DFT results

[r2SCAN+rVV10] Sb₂SeBr in R3̄m: net magnetic moment μ = 0.00 Bohr magnetons per atom